Computed values

When the silver copper vanadium selenide AgCu₂VSe₄ (P4̄2m, tetragonal) is calculated with PBEsol+U, the lowest zone-centre optic mode frequency (negative when imaginary) is 49.40 1/cm. When BaSrSbF (P4/nmm, tetragonal) (on the lattice of BaSrBiF) is calculated with PBEsol, the lowest zone-centre optic mode frequency (negative when imaginary) is 27.59 1/cm.